Computed values

At the HSE06 level, orthorhombic CsO2Cl (space group Cmcm, #63) shows an average volume per atom of 24.2 Å³ per atom.

According to r²SCAN, orthorhombic Sr2In2Se5 (space group Ima2, #46) has an average volume per atom of 29.9 Å³ per atom.

At the HSE12 level, monoclinic C10H8As3O6Ta (space group C2, #5) shows a computed minimum direct band gap of 2.799 eV.

According to r²SCAN, ScAlN2 (space group Cm) has a conduction-band effective mass of 0.29 mₑ.

At the PBEsol level, rhombohedral KPdF6 (space group R-3m, #166) (-2.4% [1-100] uniaxial strain) shows a DOS near E_F (about ±0.2 eV) of 1.130 states/eV per atom, a strain energy per atom of 1.188 meV atom⁻¹ and a uniaxial tensile stress (negative in compression) of -0.893 GPa.

At the WC level, L10 CoNi (space group P4/mmm) (started as Cmmm) (remark: doubtful: it includes the strain energy of another functional's geometry) shows an energy per atom referenced to the P4/mmm structure of -0.10 meV atom⁻¹.

At the HSE06+D3(BJ) level, rhombohedral Sr3Bi2Se4Te2 (space group R-3m, #166) shows a computed E_gap of 1.07 eV.

According to PET-MAD-S 1.6 (machine-learned potential), tetragonal Ag2CuNTe4 (space group I-4, #82) (remark: doubtful: it relaxed to a cell whose proportions differ from the given one's by over 8%) has an average volume per atom of 25.4 Å³ per atom.